{"formula": "cubic Y₂O₃", "case": "Ca_Y–F_O, charge +1, spin 1/2, on the Y site with 6 O at a mean 2.28 Å, about C1 symmetry, nucleus: Y with 6 O at 2.22 to 2.31 Å, 2.31 Å from the atom with the most spin", "xc": "HSE06", "remark": "the isotropic part lacks core polarization", "isotropic hyperfine constant a of yttrium-89 [MHz]": 7.38, "Y-89 axial HFCC b (A∥ = a_iso + 2b) [MHz]": -0.24}